Computed values

Crystal & System & Method & Remark & Result \\
\hline
bare (10$\bar{1}$0) face of beta-Si$_{3}$N$_{4}$ & C atom (in C5H7O2; bonded to H and 2 C) of reacted acetylacetone (enol) (split into C5H7O2 (on Si) and H (on N)), adsorbed at an areal density of 0.76/nm² & PBEsol ΔSCF on r2SCAN+rVV10 geometries & not checked against measurements; other products may be lower; less sure, as electrons probably drifted into a level that the hole pulls down & chemical shift ΔE$_{b}$ of the C 1s photoelectron line, taking C attached to H and 2 other C in gaseous acetylacetone as zero 0.29 eV \\
clean m-ZrO$_{2}$($\bar{1}$11) & C atom (in CF; bonded to F, and to O and Zr of the surface) of reacted CF2 (split into CF (on O and Zr) and F (on Zr)), adsorbed at an areal density of 0.75/nm² & r2SCAN ΔSCF on r2SCAN+rVV10 geometries & not checked against measurements; other products may be lower; less sure, as electrons probably drifted into a level that the hole pulls down & E$_{B}$(C 1s) − E$_{B}$(C 1s of C bonded to 2 F in gas-phase CF$_{2}$) -4.82 eV; C 1s final-state shift (screening part only) vs. C bonded to 2 F in CF$_{2}$(g) -3.25 eV \\
monoclinic hafnium(IV) oxide & substitutional carbon on the oxygen site paired with substitutional tungsten on the hafnium site, charge 0, on the O site with 3 Hf at 2.04 to 2.14 Å, atom: C with 1 W at 1.77 Å and 2 Hf at 2.20 to 2.26 Å, part of the defect & HSE06 ΔSCF on r2SCAN geometries & such values missed their lab check & C 1s core-level binding energy shift relative to interstitial C in charge state +4 -10.33 eV \\
Si(100)-(2×1), with one F on each dimer atom & C atom (bonded to 3 H and C; one of 2 alike) of intact adsorbed AlMe2(OiPr), coverage 0.85 per nm² & r2SCAN ΔSCF on r2SCAN+rVV10 geometries & not checked against measurements; at best metastable, as a reacted form is lower & shift in carbon 1s binding energy from that of carbon bonded to 3 H and one C in gaseous dimethylaluminium isopropoxide 0.55 eV; initial-state part of the C 1s shift (relative to C bonded to 3 H and C in gaseous AlMe2(OiPr)) 1.82 eV; ΔBE_fs(C 1s) relative to C bonded to 3 H and C in gas-phase AlMe2(OiPr) -1.27 eV \\
bare Ir(111) & C atom (in CO; bonded to O, and to Ir of the surface) of reacted Co(CO)3(NO) (split into C2CoNO3 (on Ir) and CO (on Ir)), coverage 0.98 per nm² & PBEsol ΔSCF on r2SCAN+rVV10 geometries & not checked against measurements; other products may be lower & C 1s BE shift (adsorbate-free surface WF added, ref. C bound to O and Co in Co(CO)$_{3}$(NO) gas) -2.04 eV \\
hydroxylated α-Al2O3(0001), with 15.3 bridging OH per nm² & C atom (in a molecule with no bond to the surface; bonded to N and 3 C; one of 2 alike) of intact adsorbed SiH2(NHtBu)2, coverage 0.73 per nm² & HSE06 ΔSCF on r2SCAN+rVV10 geometries & not checked against measurements & core-level C 1s binding-energy shift (relative to C bonded to N and 3 C in gaseous SiH2(NHtBu)2) -0.77 eV \\
Ge(100)-(2×1):H with H–Ge–Ge–H dimers & C atom (in C4H10AlO; bonded to 3 H and Al) of the adsorbed product of the step Ge-H* + AlMe2(OiPr) → Ge-AlMe(OiPr)* + CH4, adsorbed at an areal density of 0.78/nm² & HSE06 ΔSCF on r2SCAN+rVV10 geometries & not checked against measurements; the product may have lower forms & ΔE$_{B}$(C 1s) relative to gaseous Me2AlOiPr (reference C bound to 3 H and Al) -1.24 eV \\
low-cristobalite SiO$_{2}$ (101) facet carrying trimethylsilyloxy groups at 2.4/nm² and OH at 2.4/nm² & C atom (in a molecule with no bond to the surface; bonded to H and 2 C; one of 4 alike) of intact adsorbed benzotriazole, adsorbed at an areal density of 0.61/nm² & HSE06 ΔSCF on r2SCAN+rVV10 geometries & not checked against measurements; one of several forms of this termination & core-level C 1s binding-energy shift (relative to C bonded to H and 2 C in gaseous benzotriazole, a mean over 4 such atoms) -0.68 eV \\